Simulation summary

Within HSE06 on r2SCAN geometries, an O atom (bonded to 2 In and 2 Ga; 3.55 Å from the defect) at interstitial H (charge +1; as a hydroxyl; nearest metals In at 2.7 Å, In at 2.7 Å, In at 2.8 Å, Ga at 3.0 Å and Ga at 3.4 Å) in amorphous indium-gallium oxide (1:1 In:Ga) (remark: such values missed their lab check; a learned potential made the glass) is found to have a NQCC C_Q for ¹⁷O of 3.48 MHz.
Within LAK on r2SCAN geometries, an O atom (bonded to 3 Ga; 3.69 Å from the defect) at an O vacancy holding two H (charge 0; as two H on metals; the missing O was bonded to 1 In, 1 Ga and 1 Zn; nearest metals Zn at 2.1 Å, Ga at 2.2 Å, In at 2.6 Å, Ga at 2.8 Å and Zn at 3.1 Å) in amorphous phase of In-Ga-Zn-O with 1:4:1 cation stoichiometry (remark: such values missed their lab check; a learned potential made the glass) is found to have a NQCC C_Q for ¹⁷O of 3.85 MHz.
Within LAK on r2SCAN geometries, an O atom (bonded to 3 Ga; 3.41 Å from the defect) at interstitial H (charge -1; as H on metal; nearest metals Ga at 1.5 Å, Zn at 2.1 Å, Ga at 2.5 Å, Ga at 2.8 Å and Ga at 2.9 Å) in amorphous gallium-zinc oxide (5:1 Ga:Zn) (remark: such values missed their lab check; a learned potential made the glass; usually not the lowest form at this charge) is found to have a NQCC C_Q for ¹⁷O of 3.28 MHz.
Within HSE06 on r2SCAN geometries, an O atom (bonded to 3 Ga; 2.82 Å from the defect) at an O vacancy (charge +2; the missing O was bonded to 2 Ga and 1 Zn; nearest metals Ga at 2.0 Å, Ga at 2.4 Å, Zn at 2.9 Å, Ga at 3.0 Å and Zn at 3.7 Å) in amorphous Ga-Zn oxide (Ga:Zn = 2:1) (remark: such values missed their lab check; a learned potential made the glass; includes a lasting rearrangement of the glass) is found to have a NQCC C_Q for ¹⁷O of 6.36 MHz.
Within r2SCAN meta-GGA, an O atom (bonded to 1 In and 2 Zn; 3.70 Å from the defect) at an O vacancy (charge +2; the missing O was bonded to 1 In and 3 Zn; nearest metals Zn at 1.9 Å, Zn at 2.1 Å, In at 2.5 Å, Zn at 2.6 Å and Zn at 3.1 Å) in amorphous phase of In-Ga-Zn-O with 2:1:3 cation stoichiometry (remark: such values missed their lab check; a learned potential made the glass) is found to have a NQCC C_Q for ¹⁷O of -3.16 MHz and an asymmetry parameter η of the electric field gradient tensor of 0.51.
An O atom (bonded to 3 In and 1 Zn at 1.94 to 2.35 Å) (the higher in coupling of 2 such) in amorphous indium-zinc oxide (2:1 In:Zn) (quenched, defect-free, sample ID 3) was studied in HSE06 on r2SCAN geometries (remark: such values missed their lab check; a learned potential made the glass), where its NQCC C_Q for ¹⁷O equals 2.10 MHz.
An O atom (bonded to 3 In; 3.38 Å from the defect) at interstitial H (charge -1; as H on metal; nearest metals Ga at 1.6 Å, In at 2.3 Å, In at 2.9 Å, In at 3.5 Å and In at 3.6 Å) in amorphous indium-gallium oxide (2:1 In:Ga) was studied in HSE06 on r2SCAN geometries (remark: such values missed their lab check; a learned potential made the glass; usually not the lowest form at this charge; includes a lasting rearrangement of the glass), where its NQCC C_Q for ¹⁷O equals 3.94 MHz.
An O atom (bonded to 2 In and 1 Ga; 3.99 Å from the defect) at an O vacancy (charge +2; the missing O was bonded to 2 In and 1 Ga; nearest metals Ga at 2.0 Å, In at 2.1 Å, In at 2.5 Å, In at 3.0 Å and In at 3.2 Å) in amorphous In-Ga oxide (In:Ga = 1:2) was studied in r2SCAN meta-GGA (remark: such values missed their lab check; a learned potential made the glass), where its NQCC C_Q for ¹⁷O equals 4.98 MHz and its asymmetry parameter η of the electric field gradient tensor equals 0.65.
Within HSE06 on r2SCAN geometries, an O atom (bonded to 4 In; 3.04 Å from the defect) at an O vacancy holding one H (charge +1; as H on metal; the missing O was bonded to 4 In; nearest metals In at 2.3 Å, In at 2.4 Å, In at 2.5 Å, In at 2.5 Å and In at 3.0 Å) in In2O3 with an amorphous structure (remark: such values missed their lab check; a learned potential made the glass) is found to have a NQCC C_Q for ¹⁷O of 0.71 MHz.
Within LAK on r2SCAN geometries, an O atom (bonded to 1 In and 3 Zn; 3.69 Å from the defect) at an O vacancy (charge 0; the missing O was bonded to 2 In and 2 Zn; nearest metals In at 1.8 Å, Zn at 1.8 Å, Zn at 2.5 Å, In at 2.7 Å and Zn at 3.1 Å) in amorphous indium-zinc oxide (1:2 In:Zn) (remark: such values missed their lab check; a learned potential made the glass) is found to have a NQCC C_Q for ¹⁷O of -2.18 MHz.
An O atom (bonded to 3 Ga; 3.54 Å from the defect) at interstitial H (charge -1; as a hydroxyl; nearest metals Ga at 2.5 Å, Ga at 2.5 Å, Ga at 2.7 Å, Ga at 3.2 Å and Ga at 3.2 Å) in Ga2O3 with an amorphous structure was studied in r2SCAN meta-GGA (remark: such values missed their lab check; a learned potential made the glass; metals trap two of the electrons), where its NQCC C_Q for ¹⁷O equals 5.55 MHz and its asymmetry parameter η of the electric field gradient tensor equals 0.20.
Within HSE06 on r2SCAN geometries, an O atom (bonded to 2 Ga and 1 Zn; to 2 Ga and 2 Zn without the defect; 2.12 Å from the defect) at interstitial H (charge -1; as a hydroxyl; nearest metals Ga at 2.5 Å, Zn at 2.6 Å, Ga at 2.7 Å, Zn at 2.7 Å and Zn at 2.7 Å) in amorphous Ga-Zn oxide (Ga:Zn = 1:2) (remark: such values missed their lab check; a learned potential made the glass; metals trap two of the electrons, and in HSE06 such forms are almost never as stable as charge +1) is found to have a NQCC C_Q for ¹⁷O of 4.28 MHz.
An O atom (bonded to 2 In and 2 Zn; 3.66 Å from the defect) at an O vacancy (charge +2; the missing O was bonded to 4 Zn; nearest metals Zn at 1.9 Å, Zn at 2.0 Å, Zn at 2.1 Å, Zn at 2.9 Å and Zn at 3.3 Å) in amorphous In-Zn oxide (In:Zn = 1:5) was studied in r2SCAN meta-GGA (remark: such values missed their lab check; a learned potential made the glass), where its NQCC C_Q for ¹⁷O equals -2.26 MHz and its asymmetry parameter η of the electric field gradient tensor equals 0.39.
An O atom (bonded to 1 In, 1 Ga and 2 Zn; 3.12 Å from the defect) at an O vacancy holding one H (charge -1; as H on metal; the missing O was bonded to 1 In, 1 Ga and 2 Zn; nearest metals Zn at 1.3 Å, Ga at 1.9 Å, Zn at 1.9 Å, In at 2.6 Å and Ga at 3.2 Å) in a-InGaZnO4 (cooling rate 3 K/ps) was studied in HSE06 on r2SCAN geometries (remark: such values missed their lab check; a learned potential made the glass; it may ionize in a larger cell; metals trap two of the electrons, and in HSE06 such forms are almost never as stable as charge +1), where its NQCC C_Q for ¹⁷O equals -1.47 MHz.
Within r2SCAN meta-GGA, an O atom (bonded to 2 In and 1 Zn; 3.20 Å from the defect) at an O vacancy with one H 2.3 Å away (charge -1; as H on metal; the missing O was bonded to 1 In and 3 Zn; the metals nearest to the vacant site are In at 1.5 Å, Zn at 1.7 Å, Zn at 1.9 Å, Zn at 2.4 Å and Zn at 3.4 Å) in amorphous indium-zinc oxide (1:1 In:Zn) (remark: such values missed their lab check; a learned potential made the glass; it may ionize in a larger cell; metals trap two of the electrons, and in HSE06 such forms are almost never as stable as charge +1) is found to have a NQCC C_Q for ¹⁷O of 3.67 MHz and an asymmetry parameter η of the electric field gradient tensor of 0.42.
Within LAK on r2SCAN geometries, an O atom (bonded to 1 In, 1 Ga and 2 Zn; 3.67 Å from the defect) at interstitial H (charge +1; as a hydroxyl; nearest metals Ga at 2.2 Å, Ga at 2.4 Å, Zn at 2.5 Å, In at 3.0 Å and In at 3.0 Å) in amorphous phase of In-Ga-Zn-O with 3:2:1 cation stoichiometry (remark: such values missed their lab check; a learned potential made the glass; the sign means little, as η is near 1) is found to have a NQCC C_Q for ¹⁷O of 2.00 MHz.
An O atom (bonded to 2 Ga and 1 Zn; 3.79 Å from the defect) at an O vacancy (charge +2; the missing O was bonded to 2 In, 1 Ga and 1 Zn; nearest metals Ga at 2.1 Å, In at 2.3 Å, Zn at 2.6 Å, In at 3.1 Å and Zn at 3.3 Å) in amorphous In-Ga-Zn oxide (In:Ga:Zn = 1:2:1) was studied in r2SCAN meta-GGA (remark: such values missed their lab check; a learned potential made the glass), where its NQCC C_Q for ¹⁷O equals 4.96 MHz and its asymmetry parameter η of the electric field gradient tensor equals 0.24.
An O atom (bonded to 2 In, 1 Ga and 1 Zn; 2.37 Å from the defect) at an O vacancy holding one H (charge -1; as H on metal; the missing O was bonded to 3 In and 1 Zn; nearest metals Zn at 1.7 Å, In at 1.9 Å, In at 2.0 Å, In at 2.4 Å and Ga at 3.7 Å) in amorphous phase of In-Ga-Zn-O with 2:1:1 cation stoichiometry was studied in HSE06 on r2SCAN geometries (remark: such values missed their lab check; a learned potential made the glass; it may ionize in a larger cell; metals trap two of the electrons, and in HSE06 such forms are almost never as stable as charge +1; the sign means little, as η is near 1), where its NQCC C_Q for ¹⁷O equals 3.36 MHz.
An O atom (bonded to 3 Ga; 2.01 Å from the defect) at an O vacancy with two H 4.0 and 5.8 Å away (charge +2; as one H on metal and a hydroxyl; the missing O was bonded to 3 Ga; the metals nearest to the vacant site are Ga at 2.1 Å, Ga at 2.2 Å, Ga at 2.6 Å, Ga at 2.8 Å and Ga at 3.0 Å) in amorphous indium-gallium oxide (1:5 In:Ga) was studied in r2SCAN meta-GGA (remark: such values missed their lab check; a learned potential made the glass; includes a lasting rearrangement of the glass), where its NQCC C_Q for ¹⁷O equals 6.28 MHz and its asymmetry parameter η of the electric field gradient tensor equals 0.41.
Within HSE06 on r2SCAN geometries, an O atom (bonded to 4 In at 2.07 to 2.23 Å) in amorphous indium-zinc oxide (5:1 In:Zn) (quenched, defect-free, sample ID 4) (remark: such values missed their lab check; a learned potential made the glass) is found to have a NQCC C_Q for ¹⁷O of -3.17 MHz.
Within r2SCAN meta-GGA, an O atom (neighbours Ga at 1.88 Å (which has 4 O), Zn at 2.09 Å (4 O), In at 2.21 Å (5 O), Ga at 2.23 Å (5 O); 2.1 Å from the defect) at an O vacancy (charge +2; the missing O was bonded to 1 In and 2 Ga; nearest metals In at 2.0 Å, Ga at 2.3 Å, Ga at 2.5 Å, Ga at 3.5 Å and Ga at 3.7 Å) in amorphous In-Ga-Zn oxide (In:Ga:Zn = 2:3:1) (remark: such values missed their lab check; a learned potential made the glass; includes a lasting rearrangement of the glass) is found to have a NQCC C_Q for ¹⁷O of 2.20 MHz and an asymmetry parameter η of the electric field gradient tensor of 0.28.
Within r2SCAN meta-GGA, an O atom (bonded to 2 In and 1 Ga; 2.94 Å from the defect) at an O vacancy with one H 2.7 Å away (charge -1; as H on metal; the missing O was bonded to 3 In; the metals nearest to the vacant site are Ga at 1.6 Å, In at 2.1 Å, In at 2.1 Å, In at 2.2 Å and In at 3.9 Å) in amorphous phase of In-Ga-Zn-O with 10:1:1 cation stoichiometry (remark: such values missed their lab check; a learned potential made the glass; it may ionize in a larger cell; metals trap two of the electrons, and in HSE06 such forms are almost never as stable as charge +1) is found to have a NQCC C_Q for ¹⁷O of 4.06 MHz and an asymmetry parameter η of the electric field gradient tensor of 0.33.
Within LAK on r2SCAN geometries, an O atom (bonded to 1 In, 1 Ga and 1 Zn; 3.94 Å from the defect) at interstitial H (charge -1; as H on metal; nearest metals Zn at 1.7 Å, Zn at 1.9 Å, Zn at 2.0 Å, Zn at 3.1 Å and Zn at 3.4 Å) in amorphous phase of In-Ga-Zn-O with 1:3:6 cation stoichiometry (remark: such values missed their lab check; a learned potential made the glass; usually not the lowest form at this charge; includes a lasting rearrangement of the glass) is found to have a NQCC C_Q for ¹⁷O of 4.24 MHz.
An O atom (bonded to 3 In and 1 Ga; 3.66 Å from the defect) (the higher in coupling of 2 such) at an O vacancy (charge +2; the missing O was bonded to 4 In; nearest metals In at 2.2 Å, In at 2.6 Å, In at 2.7 Å, In at 3.1 Å and In at 3.6 Å) in amorphous phase of In-Ga-Zn-O with 3:1:1 cation stoichiometry was studied in r2SCAN meta-GGA (remark: such values missed their lab check; a learned potential made the glass), where its NQCC C_Q for ¹⁷O equals 2.34 MHz and its asymmetry parameter η of the electric field gradient tensor equals 0.55.